With r²SCAN molecular dynamics, we obtain for the recoil ejection of GeO from the surface of initially clean asymmetric-dimer Ge(100)-p(2×2) with O added to a coverage of 18.8 × 10¹⁴ atoms/cm² (kick along the outward normal to the group GeO as a whole with ligands that it shared with its neighbours, which has 3 Ge-O and 1 O-Ge bonds to the surface and whose Ge lies 1.11 Å below the highest atom, 1.28 nm² cell at 0 K, one trajectory after a recoil of 18.21 eV, the departing fragment being the kicked atoms with any ligands that hung on them, less any that have broken away) an out-of-plane kinetic energy of the departing fragment at 8.5 fs of 16.30 eV, an out-of-plane kinetic energy of the departing fragment at 17.42 fs of 13.36 eV, an out-of-plane kinetic energy of the departing fragment at 27.17 fs of 10.19 eV, an out-of-plane kinetic energy of the departing fragment at 38.78 fs of 6.97 eV, an out-of-plane kinetic energy of the departing fragment at 52.98 fs of 4.01 eV and an out-of-plane kinetic energy of the departing fragment at 73.33 fs of 1.98 eV.

With r²SCAN molecular dynamics, we obtain for the recoil ejection of WO from the surface of clean W(110) surface after addition of 3.5 O/nm² (outward-normal kick to the whole WO group incl. shared ligands, 10 W-W and 2 O-W bonds to the surface, W 1.15 Å below the highest atom, 0.85 nm² cell, 0 K, single trajectory at 11.77 eV recoil, departing fragment = kicked atoms plus ligands still attached, minus any that broke away) an out-of-plane kinetic energy of the departing fragment at 16.03 fs of 10.09 eV, an out-of-plane kinetic energy of the departing fragment at 33.18 fs of 7.81 eV, an out-of-plane kinetic energy of the departing fragment at 54.18 fs of 5.39 eV, an out-of-plane kinetic energy of the departing fragment at 78.18 fs of 3.58 eV, an out-of-plane kinetic energy of the departing fragment at 105.16 fs of 2.83 eV and an out-of-plane kinetic energy of the departing fragment at 141.16 fs of 1.19 eV.